Calculated properties

tetragonal CuPN2 [I-42d] by DD-r2SCANH with spin-orbit coupling => computed band-gap energy 3.57 eV
CaAuP [F-43m] by DFT-r2SCAN => computed band-gap energy 0.00 eV
orthorhombic Fe5Be2P [Ima2] by DFT-r2SCAN => computed band-gap energy 0.00 eV
rhombohedral TlTaO3 [R3m] by r2SCAN+rVV10 => computed band-gap energy 1.41 eV
Rh2MnGa [Fm-3m] by DFT-r2SCAN => computed band-gap energy 0.00 eV
CsRb2Bi [P63mc] by DFT-HSE06 => computed band-gap energy 0.31 eV
YNi5P3 [Cmcm] by DFT-r2SCAN => computed band-gap energy 0.00 eV
NaFeO3 [Pmc21] by DFT-HSE06 => computed band-gap energy 2.65 eV
monoclinic CaLa2ZrO6 [P21] by DFT-r2SCAN => computed band-gap energy 4.81 eV
double perovskite Cs2InSbBr6 by DFT-HSE06 => computed band-gap energy 0.46 eV
MnPoBr6 [R-3] by r2SCAN+U+rVV10 => computed band-gap energy 2.82 eV
Be2Si [Fm-3m] by LAK => computed band-gap energy 0.00 eV
cubic Hg3Re2O8S2 [I213] by DFT-HSE06 => computed band-gap energy 4.36 eV
monoclinic K2PdO3 [C2/m] by DFT-PBE => computed band-gap energy 0.54 eV
tetragonal Ba2ScHO3 [I4mm] by DFT-HSE06 => computed band-gap energy 5.01 eV
monoclinic TlCrO2 [P21/m] by r2SCAN+rVV10 => computed band-gap energy 0.72 eV